{"compound": "Zr2TiPd4Sb4", "space_group": "I-42m", "system": "electron transport", "method": "HSE06 with spin–orbit coupling", "absolute Seebeck coefficient S(T = 300 K) at doping level N = 1e+18 cm⁻³ [uV/K]": -457, "absolute Seebeck coefficient S(T = 300 K) at doping level N = 1e+19 cm⁻³ [uV/K]": -277, "absolute Seebeck coefficient S(T = 300 K) at doping level N = 1e+20 cm⁻³ [uV/K]": -154, "absolute Seebeck coefficient S(T = 300 K) at doping level N = 1e+21 cm⁻³ [uV/K]": -65}
{"compound": "Sn2IF3", "space_group": "Cmcm", "method": "r2SCAN meta-GGA", "enthalpy of formation [eV/atom]": -1.95}